formula	space group	system	functional	result
intermetallic MgTiCu4In2	#123	-	HSE06	lowest zone-center optical phonon frequency (negative if imaginary) 55.74 cm-1
Sn5GeSi3C	#8	at p = 1.5 GPa	r2SCAN	lowest zone-center optical phonon frequency (negative if imaginary) 53.79 cm-1
scandium gallium aluminum nitride ScGaAl2N4	#65	at p = 8 GPa	PBEsol	lowest zone-center optical phonon frequency (negative if imaginary) 191.8 cm-1; lattice thermal conductivity (κ_xx + κ_yy + κ_zz)/3 at 300 K 21.02 W/mK; average κ_L at 300 K (isotopically pure) 21.17 W/mK
Sr4Ir4AlCdSi2	#107	-	PBEsol	lowest zone-center optical phonon frequency (negative if imaginary) 71.60 cm-1
Al7P6Sb	R3m	-	PBEsol	lowest zone-center optical phonon frequency (negative if imaginary) 40.71 cm-1
Ti3TaNb2W3Al3	#44	biaxially strained by +2% in the (001) plane	PET-OMat-S+D3(BJ) (machine-learned potential)	lowest zone-center optical phonon frequency (negative if imaginary) 57.94 cm-1
In3AlSbP3	#25	at the lattice parameters of In3AlAsP3	HSE06	lowest zone-center optical phonon frequency (negative if imaginary) 61.54 cm-1
K2HgSnSSe3	Cm	-	r2SCAN	lowest zone-center optical phonon frequency (negative if imaginary) 36.95 cm-1